[PBEsol ΔSCF on r²SCAN+rVV10 geometries] bare, unpassivated (-111) surface of the monoclinic polymorph of ZrO2, surface Zr atom (bonded to 6 O, and to N of the adsorbate; 1.0 Å below the adsorbate-free surface's top heavy atom; one of 3 alike) beside intact adsorbed ZrCp(NMe2)3, adsorbed at a surface density of 0.75 × 10¹⁴ per cm² (remark: its lab check passed, but had no case like this; its calibration, in a metal, may not carry over; less sure for a transition metal in a compound): Zr 3d5/2 core-level binding energy (CLBE, from the surface's pre-adsorption vacuum level, aligned to one measured peak) = 186.38 eV